Computed values

Formula  Functional  Remark  Result
Ir adatom on bare TaC(100)  r2SCAN+rVV10  -  distance to the nearest C atom (at the easiest hop's saddle) 2.17 Å; height above the clean surface's outermost atom (at the easiest hop's saddle) 1.60 Å; Bader charge (at the easiest hop's saddle) -0.40 e; magnitude of its Hirshfeld spin moment (at the easiest hop's saddle) 0.00 μB
a single C adatom on bare TiC(100)  r2SCAN+rVV10  -  distance to the nearest C atom (at its lowest site) 1.37 Å; height above the clean surface's outermost atom (at its lowest site) 0.72 Å; Bader charge (at its lowest site) -0.77 e; magnitude of its Hirshfeld spin moment (at its lowest site) 0.00 μB
a single Ru adatom on Rh(111) with a quarter monolayer of C  DFT (PBEsol)  the adatom is metastable, as it's lower once it enters or rearranges the surface; the added element's arrangement is assumed  distance to the nearest C atom (at its lowest site) 1.86 Å; height above the clean surface's outermost atom (at its lowest site) 1.07 Å; Bader charge (at its lowest site) 0.49 e; magnitude of its Hirshfeld spin moment (at its lowest site) 0.00 μB
isolated W_ad on Ru(0001) with a 1/4 ML C adlayer  r2SCAN+rVV10  the added element's arrangement is assumed  distance to the nearest C atom (at the easiest hop's saddle) 2.01 Å; height above the clean surface's outermost atom (at the easiest hop's saddle) 0.80 Å; Bader charge (at the easiest hop's saddle) 0.84 e; magnitude of its Hirshfeld spin moment (at the easiest hop's saddle) 0.00 μB